compound  space group  theory  remark  formation energy referenced to the I222 phases of CsHg2GaSe4 and CsCd2GaSe4 [meV per atom]
monoclinic CdCsGaHgSe4  C2, monoclinic  DFT-PBEsol  doubtful: the cell and its end members may not have kept one structure  7.740